DFT results

HSE06 at r2SCAN's lattice predicts that C on Si's site next to O on N's site in β-Si3N4 (P63/m) (charge -2, C1 symmetry) has an average O–Si bond length over 2 bonds to the defect O of 1.614 Å and an average C–N bond length over 2 bonds to the defect C of 1.455 Å.